Calculated properties

Calculations on the gas-phase ion-pair formation e⁻ + RuO2I → RuOI⁺ + O⁻ + e⁻ with CCSD(T)//ωB97X-D3(BJ) (remark: not checked against measurements; some of this molecule's thresholds have a large triples correction; a ground state's spin is unsure) yield a minimum energy thermochemically required for the reaction at 0 K of 12.66 eV.
With r2SCAN+rVV10, we obtain for antipolar orthorhombic (Pbca) Hf0.5Zr0.5O2 with La on 3.12% of the cation sites, Y on 3.12% of the cation sites and compensating vacancies on 1.56% of the O sites (stress-free, one quasi-random Hf15Zr15LaYO63 cell) a Bader charge of La (average) of 2.12 e, a Bader charge of Hf (average) of 2.72 e, a Bader charge of Zr (average) of 2.69 e, a Bader charge of Y (average) of 2.25 e and a Bader charge of O (average) of -1.36 e.